DFT results

Formula, Symmetry, System, Method, Remark, Result
In₂AlPSb₂(100), I4̄m2, 6.6 Å thick, LDA, doubtful: the gap is so narrow that the bands may be crossed or inverted, calculated E_g^dir 0.598 eV
Y₅ScCu₄(110), P4/mmm, 4.8 Å thick, HSE06, -, work function Φ 3.0 eV
MoVPt₂Se₈, P2, "2D form, 1 ML", r²SCAN+rVV10, doubtful, valence band maximum below the vacuum level 5.2 eV
Ag5Au3, Pmm2, -, PBEsol, -, density of states within about 0.4 eV of the Fermi energy 0.286 states/eV per atom